Task: estimate the DFT-PBEsol result for Al2PAs in P3m1 (-1.2% biaxial strain in the (0001) plane).
Answer: ΔE vs. the undeformed cell 3.517 meV/atom and average in-plane stress (tensile positive) -2.158 GPa

Q: What does SOGGA11 give for As4HfRh4Ti3 in P-43m (remark: doubtful)?
A: The mean clamped-ion dielectric constant is 17.94 and the long-wavelength refractive index n_∞ averaged over polarisation directions is 4.236.